| Formula | Symmetry | Case | Method | Result |
|---|---|---|---|---|
| Ag1 Cu1 P4 | P21/c, no. 14 | temperature: 600, bands: hse06, carriers: holes, doping: 19 | r2SCAN's bands fitted to HSE06's (with spin-orbit coupling) | E_CBM − E_VBM of the bands used (HSE06+SOC) 1.35 eV |
| I7 Nb3 S1 | C2/m, no. 12 | - | r2SCAN+D4, at 0 K, by one route | spontaneous polarisation 0 μC cm⁻² |
| As2 Ga1 Si5 Sr1 Zn1 | P-3m1, no. 164 | temperature: 300 | r²SCAN | phonon thermal conductivity κ_ph in the direction where it is highest, from the Boltzmann equation with r2SCAN at 300 K 16.71 W/(m·K); average lattice thermal conductivity κ_L at 300 K without isotope scattering (Boltzmann transport equation, r2SCAN) 12.73 W/(m·K); four-phonon contribution to the total scattering rate of heat-carrying phonons at 300 K (BTE, r2SCAN) 11.8 %; phonon mean-free-path at a normalised accumulated thermal conductivity of 0.5 at 300 K (Peierls–Boltzmann equation, r²SCAN) 31.3 nm; lattice thermal conductivity along the a axis at 300 K from the Boltzmann transport equation with r2SCAN 16.71 W/(m·K); κ_ph(300 K) parallel to b from the Peierls–Boltzmann equation at the r²SCAN level 16.71 W/(m·K) |
| Co8 Li3 Ni1 Sb5 Sn3 Ti8 | R3m, no. 160 | - | r2SCAN+rVV10 | formation energy -0.48 eV/atom |
| La3 Pd4 Y5 | P4/mmm, no. 123 | - | r²SCAN | formation energy -0.58 eV/atom |
| Hf2ZrInB4 | P3m1 | - | r²SCAN | formation energy -0.90 eV/atom |
| In2 Pb1 S5 Tl2 | Cm, no. 8 | - | r²SCAN | mean atomic volume 25.7 A^3/atom |
| C1 N2 O1 Y4 | R-3m, no. 166 | - | PBEsol | shear modulus 89 GPa; modulus of elasticity 221 GPa |